Computed values

When the recoil ejection of S from the surface of clean Mo(110) surface after addition of 14.3 S/nm² (T = 0 K, cell area A = 0.84 nm², E_recoil = 6.231 eV, outward and ⊥ surface, outermost S bound to 1 surface Mo, single trajectory) is calculated with r2SCAN molecular dynamics, the maximum force opposing ejection of the S atom is 3.68 eV/Å, the upward shift of the sulfur atom where the force is largest is 0.70 Å, the ejection angle from the surface normal as the S clears the surface is 56 deg, the kinetic energy of S parallel to the surface at the moment of escape is 0.54 eV, the slab kinetic energy as the S atom clears the surface is 0.22 eV and the largest displacement of any substrate atom when the sulfur atom breaks free of the surface is 0.50 Å.